GaN(0001) with its top Ga layer fully capped by OH and H2O in a 3:1 ratio, N atom (in C5H16NSi, which has no bond to the surface; bonded to H, 2 C and Si; donating an H bond to O) of reacted SiMe3(NMe2) (turned into C5H16NSi (with H from the slab, with no bond to the surface)), coverage 0.95 per nm² by r2SCAN ΔSCF on r2SCAN+rVV10 geometries (remark: its lab check passed, but had no case like this; the slab has an unscreened polarization field; the surface is metastable, as it has a lower form; the slab's own field lowers the top's lines by roughly 0.2 eV against the substrate's; other products may be lower) -> N 1s BE (vs. E_vac of the adsorbate-free surface, one-point calibration to experiment) 406.22 eV, N 1s binding energy shift relative to the substrate peak 4.01 eV, initial-state N 1s chemical shift referenced to the substrate signal 2.31 eV
reaction Al(C2H5)(EtCp)* → Al(EtCp)* + C2H5* on Al-terminated NiAl(100) by r2SCAN+rVV10//rev-vdW-DF2 (remark: this method puts whole depositions too far uphill; an adsorbate's ring lies on the surface, and has nearly left its metal) -> Δ_rE for separately adsorbed species -0.44 eV
amorphous In-Ga oxide (In:Ga = 3:1), In atom (neighbours O at 2.05, 2.08, 2.12, 2.17 and 2.18 Å; nearest metal In at 3.25 Å; 2.64 Å from the defect) at an O vacancy (charge +2; the missing O was bonded to 4 In; nearest metals In at 2.5 Å, In at 2.6 Å, In at 2.7 Å, In at 2.8 Å and Ga at 2.9 Å) by LAK ΔSCF on r2SCAN geometries (remark: not checked against measurements; a learned potential made the glass; without the cell's charged background, about 0.2 eV higher per unit of positive charge) -> In 3d binding energy relative to the average for indium in the defect-free film 0.16 eV
clean GaAs(110), N atom (in FN; bonded to F, and to As and Ga of the surface) of reacted NF3 (split into FN (on As and Ga) and 2 × F (on Ga)), coverage 0.74 per nm² by r2SCAN ΔSCF on r2SCAN+rVV10 geometries (remark: not checked against measurements; other products may be lower) -> initial-state contribution to the N 1s core-level shift relative to N bonded to 3 F in gas-phase NF3 -4.64 eV
Hf1 O4 Zr1 (space group Pc), (H_{i} + Va_{O}) complex, on the O site with 1 Hf + 2 Zr neighbours at a mean 2.11 Å, net spin 1 μB at charge -2 and 0 μB at charge -3 by DD-r2SCAN (remark: such values missed their lab check) -> vertical electron photoionization energy of the defect in charge state -3 1.52 eV
hydroxyl-terminated monoclinic HfO2(-111) with 2.3 terminal and 2.3 bridged OH per nm², band of the antisymmetric Hf-O stretch of O bonded to three Hf and Ru (the higher in wavenumber of 2 such; one mode per cell) at the reacting site after the step O-H* + RuCp2 → O-Ru(C5H5)* + CpH, 1.3 nm² cell by r2SCAN+rVV10 (remark: the product may have lower forms; less sure, as it couples to atoms that were held) -> portion of the band attributable to the stated motion 66 %
Cd1 Te1, interstitial F diffusion, path: the lowest for long-range travel, charge -1 by DFT (PBEsol) (remark: not checked against measurements) -> migration energy barrier 0.80 eV, migration volume ΔV_m = ∂E_m/∂P -2.3 Å^3, strain derivative of the migration barrier for biaxial strain in the (001) plane (tensile positive), minimum over orientations -26 meV/%, biaxial strain sensitivity of the activation energy for migration, (001) plane, tension positive, signed maximum over orientations 19 meV/%, lower limit over orientations of the slope of hopping barrier versus tensile strain, uniaxial loading along [110] -39 meV/%, max. dE_m/dε over orientations (uniaxial stress ∥ [110], tensile ε > 0) 13 meV/%
zinc-blende SiGe, point defect Ir_{Si}, an ordered alloy, net spin 0 μB at charge +1 and 1 μB at charge 0 by HISS -> mass-weighted displacement ΔQ between charge states +1 and 0 2.46 amu^½ Å, maximum ionic displacement between the +1 and 0 charge states 0.10 Å
Si3N4 on the polar faces of GaN, Si atom (bonded to 4 N at 1.72 to 1.94 Å; 0.0 Å from the defect's centre; 0.6 Å into the amorphous Si3N4 from the interface at the N face (000-1) of GaN) at a Si dangling bond (backed by three N) (charge +1; 0.6 Å into the amorphous Si3N4 from the interface at the N face (000-1) of GaN) in a stack by r2SCAN ΔSCF on HSE06 geometries (remark: atoms' shifts narrowly missed their lab check; one small model of the interface; the frozen core made Si's shifts 12% too large in test molecules) -> ΔBE(Si 2p) vs. the interior mean of defect-free amorphous Si3N4 0.73 eV
amorphous SiO2 surface model (OH coverage = 4.1 nm⁻²), band of the Si-O stretch of OH bonded to Si (mixed with the motion of the slab's own bonds; the lower in wavenumber of 2 such; 2 modes per cell) at the reacting site after the step O-H* + SiH3(NiPr2) → O-SiH3* + HNiPr2, 1.5 nm² cell by DFT (PBEsol) (remark: such values missed their lab check in r2SCAN+rVV10; one small patch, and a learned potential made the glass; the product may have lower forms) -> intensity-weighted band center in the harmonic approximation 919 cm-1
Pd2Al3 (space group P-3m1), interstitial O, having pushed one Pd off its site by RPBE + defect scattering theory (remark: not checked against measurements; less reliable, as a host atom has left its site) -> orientationally averaged specific residual resistivity (dilute limit) 27.3 μΩ cm per at.%
amorphous In2O3, O atom (bonded to 4 In; 3.40 Å from the defect) at an O vacancy (charge +2; the missing O was bonded to 4 In; nearest metals In at 2.4 Å, In at 2.4 Å, In at 2.4 Å, In at 2.5 Å and In at 3.1 Å) by LAK on r2SCAN geometries (remark: such values missed their lab check; a learned potential made the glass) -> C_Q(¹⁷O) -1.32 MHz